DFT results

- PbZn3SSe3 [P3m1], on the lattice of PbCd3SSe3: M05 theoretical band gap Eg 2.54 eV
- AlBN₂ [P3m1, no. 156], (0001) in-plane biaxial strain of -0.75%: PBE0 theoretical band gap Eg 6.12 eV
- Ru₄AuGa₅ [P4/mmm, no. 123]: HISS theoretical band gap Eg 0.00 eV
- AgCuIn₂ [P6̄m2, no. 187], cell parameters taken from PdCuIn₂: DFT (PBEsol) theoretical band gap Eg 0.00 eV